Hf2Ru5Ga2 in P-3m1
functional: r2SCAN meta-GGA
rigidity modulus: 99 GPa
Young's modulus of elasticity: 257 GPa

AlLiCs2As2 in Ibam, orthorhombic
functional: r2SCAN+rVV10
rigidity modulus: 17 GPa
Young's modulus of elasticity: 41 GPa

MAB phase Mo2AlB2 in Cmmm
functional: DFT-LDA
rigidity modulus: 148 GPa
Young's modulus of elasticity: 373 GPa

Tc23Ti3Si3 in R3m, rhombohedral
functional: r2SCAN meta-GGA
rigidity modulus: 84 GPa
Young's modulus of elasticity: 228 GPa